We ran transition-state theory on HSE06-D3(BJ)//r2SCAN+rVV10 on (cyclopentadienyl)indium adsorbed on a full inhibitor layer of (dimethylamino)trimethylsilane (bound by SiMe3(NMe2) + H* → SiC3H9* + C2H7N; 2.5 per nm²), less one molecule per cell, on amorphous HfO2 with 6.7 OH per nm² (1.19 nm² cell, gas at 10 Pa) (remark: not checked against measurements; one patch of a glass that a learned potential made; with estimated vibrations) and found that its base-10 logarithm of the equilibrium fractional coverage of the intact adsorbate at 250 °C, without reactions is -4.1.
We ran transition-state theory on optB88-vdW//r2SCAN+rVV10 on H2 adsorbed on amorphous Al2O3 at 7.2 OH·nm⁻² bearing the O-Ru(EtCp)* species left when Ru(EtCp)(NC4H4) reacts with O-H* and loses its pyrrolyl ligand as pyrrole (1.11 nm² cell, gas at 10 Pa) (remark: not checked against measurements; one patch of a glass that a learned potential made; the precursor's own reaction is doubtful; the reference surface relaxed to a lower form; the slab has a lower form) and found that its base-10 logarithm of the equilibrium fractional coverage of the intact adsorbate at 250 °C, without reactions is -9.6.
We ran transition-state theory on r2SCAN+rVV10 on HfCl4 adsorbed on a full inhibitor layer of octylphosphonic acid (bound by OctPO3H2 → PC8H18O3* + ½ H2; 5.4 per nm²), less one molecule per cell, on bare (111) face of copper (1.48 nm² cell, gas at 10 Pa) (remark: not checked against measurements; the reference layer relaxed to a lower form; with estimated vibrations) and found that its base-10 logarithm of the equilibrium fractional coverage of the intact adsorbate at 250 °C, without reactions is -10.1.
When bis(ethylcyclopentadienyl)ruthenium adsorbed on a full inhibitor layer of p-toluidine (bound by toluidine → C7H8N* + ½ H2; 5.6 per nm²), less one molecule per cell, on bare TiN(100) surface (1.78 nm² cell, gas at 10 Pa) is calculated with transition-state theory on r2SCAN+rVV10 (remark: not checked against measurements; with estimated vibrations), the base-10 logarithm of the equilibrium fractional coverage of the intact adsorbate at 250 °C, without reactions is -8.1.
When tetrakis(dimethylamido)hafnium adsorbed on a full inhibitor layer of (dimethylamino)dimethyl(octyl)silane (bound by SiMe2(nOct)(NMe2) + H* → SiC10H23* + C2H7N; 2.8 per nm²), less one molecule per cell, on amorphous SiO2 surface with an OH density of 4.1 nm⁻² (1.45 nm² cell, gas at 10 Pa) is calculated with transition-state theory on optB88-vdW//r2SCAN+rVV10 (remark: not checked against measurements; a better pose may have been missed; one patch of a glass that a learned potential made; the reference layer relaxed to a lower form; the slab has a lower form; with estimated vibrations), the base-10 logarithm of the equilibrium fractional coverage of the intact adsorbate at 250 °C, without reactions is -4.9.
We ran transition-state theory on rev-vdW-DF2//r2SCAN+rVV10 on tris(tert-butoxy)(hydroxy)silane adsorbed on a full inhibitor layer of (dimethylamino)trimethylsilane (bound by SiMe3(NMe2) → SiC5H14N* + ½ H2; 2.0 per nm²), less one molecule per cell, on bare (110) face of tungsten (1.48 nm² cell, gas at 10 Pa) (remark: not checked against measurements; with estimated vibrations) and found that its base-10 logarithm of the equilibrium fractional coverage of the intact adsorbate at 250 °C, without reactions is -4.5.
When HfCl4 adsorbed on a full inhibitor layer of 3-hexyne (bound by hexyne → C6H9* + ½ H2; 3.2 per nm²) on bare cubic TaN(100), distorted (1.54 nm² cell, gas at 10 Pa) is calculated with transition-state theory on r2SCAN+rVV10 (remark: not checked against measurements; the ideal slab's distortion is peculiar to this cell; with estimated vibrations), the base-10 logarithm of the equilibrium fractional coverage of the intact adsorbate at 250 °C, without reactions is -8.6.
We ran transition-state theory on HSE06-D3(BJ)//r2SCAN+rVV10 on tricarbonyl(trimethylenemethane)ruthenium adsorbed on a full inhibitor layer of ethanol (bound by EtOH + OH* → C2H5O* + H2O; 5.7 per nm²) on OH-covered wurtzite CoO(0001) (5.7 bridging OH/nm²) as a model for the native oxide on Co (1.40 nm² cell, gas at 10 Pa) (remark: not checked against measurements; with estimated vibrations) and found that its base-10 logarithm of the equilibrium fractional coverage of the intact adsorbate at 250 °C, without reactions is -10.9.
When MoO2Cl2 adsorbed on a full inhibitor layer of hexanethiol (bound by HexSH → C6H13S* + ½ H2; 5.9 per nm²), less one molecule per cell, on bare Mo(110) (1.54 nm² cell, gas at 10 Pa) is calculated with transition-state theory on r2SCAN+rVV10 (remark: not checked against measurements; it binds more strongly between the inhibitors; the adsorbed precursor is ionized, so this holds only at about one per cell; the reference layer relaxed to a lower form; with estimated vibrations), the base-10 logarithm of the equilibrium fractional coverage of the intact adsorbate at 400 °C, without reactions is -6.6.
We ran transition-state theory on rev-vdW-DF2//r2SCAN+rVV10 on tricarbonyl(trimethylenemethane)ruthenium adsorbed on a full inhibitor layer of (dimethylamino)trimethylsilane (bound by SiMe3(NMe2) → SiC5H14N* + ½ H2; 2.0 per nm²) on bare (111) face of rhodium (0.99 nm² cell, gas at 10 Pa) (remark: not checked against measurements; its electronic state is in doubt; r2SCAN+rVV10's magnetism here may be an artefact; with estimated vibrations) and found that its base-10 logarithm of the equilibrium fractional coverage of the intact adsorbate at 250 °C, without reactions is -8.1.
When tricarbonyl(trimethylenemethane)ruthenium adsorbed on H-covered Co(0001) (1 ML, fcc sites) (0.84 nm² cell, gas at 10 Pa) is calculated with transition-state theory on r2SCAN+rVV10 (remark: not checked against measurements; another reaction may be faster), the base-10 logarithm of the equilibrium fractional coverage of the intact adsorbate at 250 °C, without reactions is -8.8.
When bis(N,N'-diisopropylacetamidinato)cobalt adsorbed on amorphous Si3N4 with 4.3 NH2 and 4.3 NH per nm² (2.33 nm² cell, gas at 10 Pa) is calculated with transition-state theory on ωB97M-V//r2SCAN+rVV10 (remark: not checked against measurements; one patch of a glass that a learned potential made; the slab has a lower form), the base-10 logarithm of the equilibrium fractional coverage of the intact adsorbate at 250 °C, without reactions is -2.8.
We ran transition-state theory on rev-vdW-DF2//r2SCAN+rVV10 on bis(ethylcyclopentadienyl)ruthenium adsorbed on a full inhibitor layer of butanethiol (bound by BuSH → C4H9S* + ½ H2; 5.7 per nm²), less one molecule per cell, on Ru(0001) surface covered by a quarter monolayer of oxygen on hcp sites in a (2×2) pattern (1.76 nm² cell, gas at 10 Pa) (remark: not checked against measurements; the reference layer relaxed to a lower form; with estimated vibrations) and found that its base-10 logarithm of the equilibrium fractional coverage of the intact adsorbate at 250 °C, without reactions is -9.9.
When HfCl4 adsorbed on a full inhibitor layer of butanal (bound by butanal → C4H7O* + ½ H2; 5.4 per nm²) on bare (111) face of platinum (1.67 nm² cell, gas at 10 Pa) is calculated with transition-state theory on rev-vdW-DF2//r2SCAN+rVV10 (remark: not checked against measurements; the adsorbed precursor has a lower state, perhaps behind a barrier; the reference layer relaxed to a lower form; with estimated vibrations), the base-10 logarithm of the equilibrium fractional coverage of the intact adsorbate at 250 °C, without reactions is -10.3.
When H2 adsorbed on amorphous WO3 with 4.1 OH per nm² (a model of tungsten's native oxide), carrying the product of O-H* + Ru(C6H6)(chd) → O-Ru(C6H6)(chd·H)* (1.46 nm² cell, gas at 10 Pa) is calculated with transition-state theory on optB88-vdW//r2SCAN+rVV10 (remark: not checked against measurements; one patch of a glass that a learned potential made), the base-10 logarithm of the equilibrium fractional coverage of the intact adsorbate at 250 °C, without reactions is -6.6.
When (cyclopentadienyl)tris(dimethylamido)hafnium adsorbed on fully OH-covered 4H-SiC(0001) with one OH on each top Si site (0.98 nm² cell, gas at 10 Pa) is calculated with transition-state theory on ωB97M-V//r2SCAN+rVV10 (remark: not checked against measurements; on the hexagonally stacked one of this polytype's two terraces), the base-10 logarithm of the equilibrium fractional coverage of the intact adsorbate at 250 °C, without reactions is -7.7.